DFT results

At the RPBE level, the (110) surface of RhCuAl2 (P4/mmm) (6.3 Å film) (remark: doubtful: it includes the strain energy of another functional's geometry) shows a surface energy of 1.3 J/m². According to PBE+D3(BJ), Re₄S₃Se₂Te₃ (#8) has a formation energy of -0.2 eV per atom. According to HSE, the (11$\bar{2}$0) surface plane of trigonal Mg$_{2}$ZnO$_{3}$ (P$\bar{3}$m1, trigonal) (6.0 Å film) has an ionization energy of 5.6 eV. At the PET-OMat-S (machine-learned potential) level, PdPb2 (I4/mcm) shows a formation energy of -0.2 eV per atom. At the GGA-PBE level, the (100) surface plane of tetragonal WTiO$_{4}$ (I$\bar{4}$m2, tetragonal) (7.8 Å film) (remark: doubtful: it includes the strain energy of another functional's geometry) shows a surface energy of 0.7 J/m². At the TPSS level, monoclinic ordered SnS$_{0.5}$Se$_{1.5}$ (Cm, monoclinic) (remark: doubtful) shows an electron effective mass of 0.34 electron masses. According to GGA-PBEsol, a zinc-for-silicon substitution (next to 2 Co and 2 Ni) in orthorhombic CoNi$_{2}$Si$_{6}$ (Immm, orthorhombic) (1 in 24) has a lattice constant a of 3.781 Å, a lattice constant b of 5.360 Å, a lattice constant c of 11.35 Å, a mean distance from the doped site to its 4 nearest neighbours of 2.419 Å and a change in volume per atom of 0.445 %. At the r²SCAN0 level, the (100) surface plane of orthorhombic Ga$_{5}$NP$_{3}$As (Imm2, orthorhombic) (3.8 Å film) shows a calculated band gap of 2.4 eV. At the GGA-PBEsol level, InGaAl2P4 (Pm) shows an electron effective mass of 0.26 electron masses. At the GGA-PBE level, CoAsP (P21) shows a volume of 14 Å³ per atom. At the MACE-MPA-0 (machine-learned potential) level, monoclinic LiMg$_{2}$Sn (Cm, monoclinic) shows a volume of 22 Å³ per atom. At the DFT-LDA level, a (010)-oriented film of InSb (about 9 Å thick, with Bi for the outermost Sb) shows a work function of 4.5 eV. According to GGA-PBE, zincblende AlP (F$\bar{4}$3m, cubic) has a lattice constant a of 5.508 Å, a density of 2.304 g/cm³, a mean distance to the nearest neighbour of 2.385 Å and a shortest distance between two atoms of 2.385 Å. In the lab, it shows a = 5.45 Å (zincblende, 298 K) and a density of 2.42 g/cm³. At the DFT-LDA level, the (0001) surface of beta-Si3N4 (P63/m) (4.4 Å film) shows an electron affinity of 4.9 eV. Experimentally, Si3N4 (amorphous) has an electron affinity of 2.1 eV. At the GFN1-xTB (tight binding) level, a carbon-for-germanium substitution in trigonal GeSi$_{2}$ (P$\bar{3}$m1, trigonal) (1 in 8) shows a calculated widest gap near the Fermi level of 0.229 eV and a calculated gap between filled and empty levels of 0.229 eV. According to DFT-LDA, the (11$\bar{2}$0) surface plane of NiAs-type PdSb (8.1 Å film) has a work function of 5.0 eV. According to MACE-MPA-0 (machine-learned potential), triclinic CoRhAgCu (P1, triclinic) has a shear modulus (Hill average) of 47.42 GPa, a Young's modulus (Hill average) of 127.8 GPa, a highest zone-centre vibration of the computed cell of 233.7 cm⁻¹, an energy of mixing from Co2AgCu and Rh2AgCu in the Cm structure of -13.97 meV/atom, a Poisson's ratio (Hill average) of 0.347 and a longitudinal speed of sound in a polycrystal of 4.526 km/s. According to GGA-PBE, a 2D sheet of NbSe$_{2}$ has a work function of 4.9 eV. According to DFT-LDA, the (11$\bar{2}$0) surface plane of hexagonal AlCu (P$\bar{6}$m2, hexagonal) (5.6 Å film) has a density of states within about 0.2 eV of the Fermi level of 0.456 states/eV per atom. At the GGA-PBEsol level, a neutral silicon vacancy (site 1 of 2) in monoclinic ordered Ge$_{0.8125}$Si$_{0.1875}$ (Cm, monoclinic) (32-atom cell) shows a mean outward shift of the defect site's first shell of neighbours of -0.272 Å and a largest shift of a host atom of 0.360 Å. At the r²SCAN level, the (001) surface plane of orthorhombic YSc$_{2}$N$_{3}$ (Cmcm, orthorhombic) (11.7 Å film) shows a mean distance to the nearest neighbour of 2.214 Å, a distance between the film's outermost nuclei of 9.470 Å and a shortest distance between two atoms of 2.142 Å. At the GGA-PBE level, a titanium-for-rhenium substitution in hexagonal ReFe$_{3}$ (P6$_{3}$/mmc, hexagonal) (1 in 6) (remark: doubtful: the average over energy may be far from the value at the Fermi level itself, and can even change the other way) shows a density of states within about 0.4 eV of the Fermi level of 1.172 states/eV per atom. At the GGA-PBEsol level, the (11$\bar{2}$0) surface plane of trigonal ordered GaP$_{0.5}$As$_{0.5}$ (P3m1, trigonal) (3.9 Å film) shows a mean distance to the nearest neighbour of 2.315 Å, a distance between the film's outermost nuclei of 2.549 Å and a shortest distance between two atoms of 2.285 Å. According to r²SCAN, tetragonal ScTaFeCo (P4mm, tetragonal) (remark: doubtful: it includes the strain energy of another functional's geometry) has a formation energy of -0.2 eV per atom.